According to PBEsol, Mn8Co4SiGe3 [P-43m] has a net magnetization of 0.8 μB/atom.
At the r2SCAN+D3(BJ)+SOC level, the (101) surface of Ag4Sn [I4/m] (10.6 Å film) shows a density of states within about 0.2 eV of the Fermi energy of 0.275 states/eV per atom.
At the SG4 level, an Au substitutional on Cd in tetragonal CdAs2 [#98] (1 out of 8) shows a ΔE_sub of 0.9 eV.
According to PBEsol, a neutral Ta interstitial in Ta2Mo2Se5Te3 [P3m1] (36-atom cell) (remark: doubtful: the cells may differ in a second way, such as a distortion that only some of them made, so their differences needn't come from the stated change) has a density of states within about 0.4 eV of the Fermi energy of 0.408 states/eV per atom, a net spin magnetization integrated over the cell of 0.000 Bohr magnetons and a largest single-site spin moment (m_max) of 0.000 Bohr magnetons.
At the PBEsol level, rhombohedral CuMnNiGeO6 [#146] (remark: not the ground state) shows a density of states within about 0.4 eV of the Fermi energy of 0.431 states/eV per atom, a degree of spin polarisation around EF of 52.61 % and a largest single-site spin moment (m_max) of 2.372 Bohr magnetons.
At the PBEsol level, the neutral Se self-interstitial in tetragonal Cu6MnWSe8 [#115] (32-atom simulation cell) shows a net spin magnetization integrated over the cell of 6 Bohr magnetons and a largest single-site spin moment (m_max) of 3.322 Bohr magnetons.
At the MACE-MPA-0 (machine-learned potential) level, trigonal InBSb2 [#156] shows a bulk elastic modulus of 46 GPa.
At the r²SCAN level, Y2Sc3In2N7 [I4mm] shows a formation energy from the elements of -1.5 eV/atom.
At the SCAN level, neutral Mg on the Ni site in rhombohedral Mg2Ni3Si [#166] (24-atom supercell, referenced to the pure elements) (remark: doubtful: it includes the strain energy of another functional's geometry) shows an E_form of 1.6 eV.
According to PET-OMat-S (machine-learned potential), orthorhombic GaAlAsSb [#26] has a bulk elastic modulus of 53 GPa.
According to r²SCAN, a (100)-cut slab of Co3Si (film thickness ~8 Å) (remark: doubtful) has a WF of 4.8 eV.
At the r²SCAN level, the (101) surface of Hf2Nb2Zn [I4/mmm] (9.8 Å film) shows a WF of 3.4 eV.